Calculations on AgHg$_2$InSe$_3$S in Cm, monoclinic with hybrid DFT (HSE06) (remark: doubtful: it includes the strain energy of another functional's geometry) yield a formation energy referenced to the Cm phases of AgHg$_2$InS$_4$ and AgHg$_2$InSe$_4$ of 10.61 meV per atom.